ωB97M-V/C-PCM//B3LYP-D4 predicts that Ge–O bond cleavage in GeCl2(OH)-OGeH3 (a cluster model of GeO2) by HF together with H3O⁺ in aqueous solution (3 further explicit waters, etchant at 1 mol/L, its parts already together, associative path) (remark: this method missed its lab check) has a relative Gibbs energy of the pre-reactive complex (25 °C, separated reactants as zero) of 31.3 kJ mol⁻¹. optB88-vdW//rev-vdW-DF2 gives N2H4 on ruthenium(0001) with a Me-amd precoverage of 3.1 per nm² (1.59 nm² cell, Me-amd: N,N'-dimethylacetamidinate) (remark: the same calculation in rev-vdW-DF2 missed its lab check on clean surfaces) an adsorption energy (negative values indicate binding) of -0.72 eV. PBEsol on rescaled r2SCAN geometries gives a pair of substitutional ruthenium (replacing copper) and interstitial carbon atoms in tetragonal Al2Cu (space group I4/mcm, tetragonal) (θ phase structure, 96-site supercell) (remark: not checked against measurements) a binding energy of the lowest-energy configuration found (positive = attractive) of 0.228 eV. r2SCAN on HSE06 geometries gives the Cd(Ga)–Zn(Ga) complex in GaN (charge 0, spin 1, about C1 symmetry, nucleus: Ga with 4 N at 1.90 to 1.95 Å, 3.36 Å from the atom with the most spin) an e²qQ/h for ⁶⁹Ga of 13.4 MHz and a Voronoi spin population of the atom of -0.004 electrons. transition-state theory on HSE06-D3(BJ)//r2SCAN+rVV10 gives the reaction Si2H6(g) → SiH3* + SiH3* (dissociative adsorption) at the two atoms of one dimer (bare As and bare As) on clean c(4×4)β-reconstructed AlAs(001) surface (the dimer is the middle one of its block, 1.28 nm² cell) (remark: r2SCAN+rVV10 missed its lab check on barriers) a log10 of the barrier-crossing rate in s⁻¹ per vacant site from the gas phase at 400 °C and 1 Torr of -7.4, a log10 of the barrier-crossing rate in s⁻¹ per vacant site from the gas phase at 550 °C and 1 Torr of -5.6, a log10 of the barrier-crossing rate in s⁻¹ per vacant site from the gas phase at 700 °C and 1 Torr of -4.3, a base-10 log of the elementary-step rate constant, in s⁻¹, from the adsorbed initial state at 400 °C of -1.3, a base-10 log of the elementary-step rate constant, in s⁻¹, from the adsorbed initial state at 550 °C of 1.1 and a base-10 log of the elementary-step rate constant, in s⁻¹, from the adsorbed initial state at 700 °C of 2.8. rev-vdW-DF2 predicts that an ordered monolayer of the alcohol C18H38O (R-OH → RO* + ½ H2, R = octadecyl) on Au(111) (clean surface) (5.49 molecules per nm², 2 per cell) (remark: this kind of calculation missed its lab check; such tilts were far too large; without the herringbone reconstruction) has a mean tilt angle θ of the tails relative to the surface normal of 22 deg. r2SCAN gives the H(i) defect in cuprite (Cu2O) (charge +1, Cs symmetry, local vibrational mode: the 6th highest of 6 found about its light atoms, mostly of atoms other than the defect's H, in a phonon gap) (remark: its lab check passed, but had no case like this; the structure may be metastable in r2SCAN) a H→D isotope shift of the defect's harmonic vibrational frequency of -7.4 cm-1, a harmonic H/D frequency ratio with the defect's H replaced by D of 1.018 and a harmonic wavenumber shift Δν for ¹⁸O-for-¹⁶O substitution at one oxygen atom 0.98 Å from the defect's hydrogen of -12.6 cm-1. optB86b-vdW on r2SCAN geometries gives Y impurity in cubic Mo (space group Im-3m, cubic) (remark: the same calculation in r2SCAN missed its lab check on differences between solutes) an activation energy for vacancy-mediated diffusion at equilibrium, referenced to the most stable site of 3.87 eV. LAK on r2SCAN geometries predicts that a Ga atom (bonded to 4 O; 3.43 Å from the defect) at interstitial H (charge -1; as H on metal; nearest metals Zn at 1.6 Å, Ga at 1.8 Å, Ga at 2.4 Å, Ga at 2.8 Å and Ga at 2.9 Å) in a-InGaZnO (In:Ga:Zn = 1:4:1) (remark: such values missed their lab check; a learned potential made the glass; usually not the lowest form at this charge; includes a lasting rearrangement of the glass) has a quadrupole interaction constant C_Q of the ⁷¹Ga nucleus of 19.5 MHz. r2SCAN+rVV10 predicts that the etch step *AlCl + HCl(g) → *AlCl-Cl + H (on 1 O) (HCl splitting its H-Cl bond) on chlorinated α-Al2O3(0001) surface with 5.1 terminal Cl/nm² and 5.1 bridging OH/nm² (1.37 nm² cell) has a slab HOMO energy vs. vacuum before the reaction step of -8.77 eV, a lowest unoccupied level of the slab relative to the vacuum level before reaction of -2.81 eV and an out-of-plane dipole change per cell at the transition state (relative to the surface before reaction, positive outwards) of -0.02 e Å. TASK predicts that an As vacancy near the interface of In0.5Al0.5As strained in-plane to the In0.5Ga0.5As(001) lattice (5.1 Å into the In0.5Al0.5As from interface 1, at a site bonded to 2 Al + 2 In) (remark: one site in one model; one charge is only metastable; the defect moves or rebonds away from this site; not converged with the cell's size; the same calculation in HSE06 missed its lab check) has a -1/-3 CTL relative to the In0.5Ga0.5As VBM of 1.24 eV. ωB97M-V/C-PCM//B3LYP-D4 with no outer waters gives the aqueous-phase ligand exchange [Pb(C6H4O2)(H2O)2] + C6H4O2²⁻ → [Pb(C6H4O2)2]²⁻ + 2 H2O (ligand, in any protonation state: catecholate) (remark: the same calculation in ωB97M-V/SMD missed its lab check) a log10 K_assoc at T = 25 °C of 21.9. r2SCAN+rVV10 gives the reaction Ga(Me2amd)2* + F* + H(Me2amd)(g) → Ga(Me2amd)3* + HF(g) (Me2amd = N,N'-dimethylacetamidinate) at a top Ga atom (originally bonded to 6 F) on hexacoordinate site on the (01-12) face of GaF3 (2.01 nm² cell) (remark: not checked against measurements; a state may be metastable) a reaction energy of the ligand uptake step of 1.05 eV. r2SCAN ΔSCF on r2SCAN+rVV10 geometries gives a C atom (bonded to O and 2 C; one of 2 alike) of intact adsorbed acetylacetone (enol) on fluorinated ZnO(10-10) surface of wurtzite, 11.9 F per nm² (coverage 0.75 per nm²) (remark: not checked against measurements; the surface is metastable, as it has a lower form; at best metastable, as a reacted form is lower; a bond of the surface opens; less sure, as electrons probably drifted into a level that the hole pulls down) a C 1s core-level shift (CLS) vs. C bonded to O and 2 C in gas-phase Hacac (C–O 1.25 Å, C–C 1.43–1.50 Å) of 0.99 eV and a final-state (screening) part of the C 1s shift (relative to C bonded to O and 2 C in gaseous Hacac, C-O 1.25 Å, C-C 1.43 to 1.50 Å) of -1.29 eV. rev-vdW-DF2 on r2SCAN+rVV10 geometries predicts that one He atom in amorphous CaMgSi2O6 (at one cell's lowest site, centred 2.6 Å from the nearest atom of the undisturbed glass, closest contact He to O 2.63 Å) (remark: not checked against measurements; a learned potential made the glass) has a dissolution energy (referenced to the free gas, negative if favorable) of 0.14 eV. r2SCAN+rVV10 predicts that one N2 molecule in amorphous Hf2Si2O5N2 network (remark: not checked against measurements; a learned potential made the glass) has an incorporation energy at the lowest-energy site (relative to the isolated gas species, negative if bound, median of 5 supercells) of 0.04 eV and an incorporation energy with zero-point correction at the most stable site (from the free gas, negative if exothermic, median over 5 cells) of 0.10 eV. r2SCAN on HSE06 geometries predicts that the Ta(Hf)–Zr(Hf) complex in o-HfO2 (space group Pca21, orthorhombic) (charge 0, spin 1/2, about C1 symmetry, nucleus: Ta with 7 O at 2.02 to 2.26 Å, part of the defect and with the most spin) (remark: transition-metal guests' couplings missed their lab check; the electron may be partly the host's own; the orbital term is left out, and may be large; the isotropic part lacks core polarization; in a test radical the isotropic part was over 25% off the all-electron value) has a ¹⁸¹Ta anisotropic hyperfine parameter b (A∥ = a + 2b) of -64.4 MHz. r2SCAN+rVV10 on rev-vdW-DF2 geometries predicts that an ordered monolayer of the carboxylic acid C9H18O2 (R-COOH → RCOO* + ½ H2, R = octyl) on pristine RuAl(110) (remark: not checked against measurements; r2SCAN+rVV10's magnetism here may be an artefact; a small difference, which magnifies errors) has an incremental reaction energy per added molecule (3.19 → 3.99 nm⁻², negative if exothermic) of -2.3 eV and an incremental reaction energy per added molecule (3.99 → 5.32 nm⁻², negative if exothermic) of -2.3 eV. ωB97M-V/SMD//B3LYP-D4 gives cleavage of the Si–O bond in Si(CH3)(OH)2-OSiH3, a molecular model of low-k organosilicate glass, by the F⁻ ion in water (6 further explicit waters, etchant at 1 mol/L, associative path) (remark: this method missed its lab check) a relative Gibbs energy of the pre-reactive complex (25 °C, separated reactants as zero) of 1.1 kJ mol⁻¹, a ΔG of TS1 for Si-F bond formation at 25 °C with respect to the separate reactants of 35.4 kJ mol⁻¹, a ΔG(INT) vs. separated reactants (adduct, 25 °C) of 33.2 kJ mol⁻¹, a ΔG of TS2 vs. separated reactants (Si–O cleavage, 25 °C) of 57.3 kJ mol⁻¹ and a Gibbs free energy of the product complex relative to the separated reactants at 25 °C of 23.1 kJ mol⁻¹. r2SCAN gives As-doped InGaZnO4 (R3m, 11.1% of Ga sites substituted, 1.4×10²¹ cm⁻³) (crystal with Ga and Zn in separate layers, periodic array of neutral dopants, at the undoped r2SCAN lattice, site symmetry m, no spin-orbit coupling) (remark: not checked against measurements; another form is close in energy, and other methods may prefer it) a ΔE_V on doping (host-core aligned) of -0.010 eV, a valence-band-edge spectral weight after doping of 99 % and an atom-projected weight of As at the valence band edge E_V of 0.1 %. LAK on r2SCAN geometries predicts that an O atom (bonded to 2 In and 1 Zn; to 2 In and 1 Ga without the defect; 1.54 Å from the defect) at an O vacancy (charge +2; the missing O was bonded to 2 In and 1 Zn; nearest metals Zn at 1.9 Å, In at 1.9 Å, In at 2.3 Å, In at 3.1 Å and In at 3.2 Å) in amorphous In-Ga-Zn oxide (In:Ga:Zn = 4:1:1) (remark: such values missed their lab check; a learned potential made the glass; the sign means little, as η is near 1) has a NQCC C_Q for ¹⁷O of 4.79 MHz. r2SCAN on HSE06 geometries predicts that Ga on As's site next to Ga on As's site in zinc-blende GaAs (space group F-43m) (charge 0, spin 1, about Cs symmetry, nucleus: As with 4 Ga at 2.44 to 2.46 Å, 4.11 Å from the atom with the most spin, mean of 2 alike) (remark: the ground state is unsure) has a ⁷⁵As NQCC of 14.7 MHz and a Voronoi spin population of the atom of 0.039 electrons. LAK ΔSCF on r2SCAN geometries predicts that a Hf atom (bonded to 6 O at 1.99 to 2.63 Å; bonded to the added O; 2.5 Å into the monoclinic HfO2(010) from the electrode's outer plane) at interstitial O (1.5 Å outside the electrode's outer plane) in a stack of monoclinic HfO2(010) between Mo(110) electrodes (remark: atoms' shifts narrowly missed their lab check; one small model of the interface; a final state screened by an electron from the metal, up to 1 eV under the poorly screened one; the oxide's binding energies are probably too high) has an offset of the solid's Fermi-referenced Hf 4f binding energy from the vacuum-referenced Hf 4f ionization energy of gaseous HfF4 of -8.67 eV. PW6B95-D3(BJ)//ωB97X-D3(BJ) predicts that the prereactive complex in the gas-phase abstraction reaction of YCl3 with SiCl3 forming YCl2 and SiCl4 (doublet) (remark: not checked against measurements) has a 298 K enthalpy referenced to the isolated reactants of -73.3 kJ mol⁻¹. RPBE//rev-vdW-DF2 gives Ni(iPr-amd)2 adsorbed on Al/Ni-terminated NiAl(110) precovered with 4.9 C2H5 per nm² (1.64 nm² cell, iPr-amd: N,N'-diisopropylacetamidinate) (remark: the same calculation in rev-vdW-DF2 missed its lab check on clean surfaces; it binds differently on the clean surface) a change in E_ads with respect to the pristine surface (positive = less strongly bound) of -0.33 eV. DD-RSH-CAM (Thomas-Fermi range) predicts that amorphous gallium-tin oxide with a cation ratio of Ga:Sn = 1:1 (remark: a learned potential made the glass; this method's gaps are too wide, to judge by measurements; larger cells give narrower gaps) has a computed band gap including tail states of 4.38 eV. optB88-vdW//rev-vdW-DF2 predicts that the reaction SiH4* → SiH3* + H* on Si-terminated CoSi2(111) precovered with 9.9 Cl per nm² (1.12 nm² cell) (remark: the same calculation in rev-vdW-DF2 missed its lab check on clean surfaces' barriers; the surface itself rearranges; the layer has a lower arrangement that the search missed; the layer rearranges into a higher form than its reference, and a lower one may exist; may include a further rebuilding of the surface) has an intrinsic activation energy of the surface step, from the adsorbed reactant of 1.19 eV. r2SCAN+rVV10 predicts that perovskite BaTiO3 with 1 Sr for Ba and 1 Hf for Ti in 8 formula units (one quasi-random cell, stress-free, space group R3m) (remark: not checked against measurements) has an effective coordination number of Sr of 11.5, a maximum deviation of strontium from its ideal crystallographic position of 0.17 Å, an average Ti–ligand bond length of 1.946 Å, a min. Ti bond length of 1.863 Å, an effective coordination number of Ti of 5.1 and a maximum deviation of titanium from its ideal crystallographic position of 0.19 Å. LC-ωPBE-D3(BJ)/SMD//B3LYP-D4 gives Si–O bond cleavage in SiF3-OZr(OH)3 (zirconium silicate cluster model) by HF2⁻ in aqueous solution (3 further explicit waters, etchant at 1 mol/L, associative path) (remark: this method missed its lab check; the metal has fewer neighbors than in many solids, so may react far more easily than its film; the metal may hold too few waters; forms with a further bridge, which can be much lower, were left out) a ΔG‡ at 25 °C (maximum rise in G from the reactants or any prior minimum) of 58.9 kJ mol⁻¹ and a per-bond log10 TST rate (rate in s⁻¹) for 1 M etchant at T = 25 °C of 2.5. r2SCAN ΔSCF on r2SCAN+rVV10 geometries predicts that a C atom (in C6H18N3Ti; bonded to 3 H and N; one of 6 alike) of the adsorbed product of the step Ti(NMe2)4 → Ti(NMe2)3* + NMe2* on adsorbate-free Ir (111) facet (coverage 0.98 per nm²) (remark: its lab check passed, but had no case like this; the product may have lower forms) has a C 1s binding energy (referenced to the Fermi level, calibrated to one measured line) of 285.29 eV. r2SCAN gives the N(S) defect in molybdenite (MoS2) (space group P63/mmc, hexagonal) (2H polytype, at the measured lattice, charge -1, C3v symmetry) a ⟨d(N–Mo)⟩ over 3 Mo neighbors of the defect N of 2.018 Å and a net spin magnetic moment of 0 μ_B. r2SCAN ΔSCF on HSE06 geometries predicts that an O atom (bonded to 3 Al at 1.78 to 1.94 Å; 2.2 Å from the defect's centre; 5.3 Å into the amorphous Al2O3 from the other interface) at an O vacancy (charge +2; 5.2 Å into the amorphous Al2O3 from the interface) in a stack of amorphous Al2O3 on amorphous In3GaZn2O8 (remark: atoms' shifts narrowly missed their lab check; one small model of the interface; includes a wider rearrangement of the stack) has an O 1s binding energy shift relative to the average inside the defect-free amorphous Al2O3 of 1.14 eV.